Calculated properties

compound & symmetry & system & method & ⁶⁹Ga quadrupolar coupling constant C$_{Q}$ [MHz] & net spin within the atom's Voronoi cell [electrons] \\
\hline
wurtzite GaN & P63mc & Al on Ga's site next to a vacancy of Ga, charge -2, spin 1/2, about C1 symmetry, nucleus: Ga with 4 N at 1.92 to 1.95 Å, 1.93 Å from the atom with the most spin & DD-PBE0 on HSE06 geometries & -14.3 & -0.002 \\